DFT results

formula, space group, functional, remark, mixing enthalpy with respect to R-3c Ga₂O₃ and R-3c Gd₂O₃ [meV atom⁻¹]
GdGaO3, R3c, PBEsol+U, doubtful: it includes the strain energy of another functional's geometry, -21.61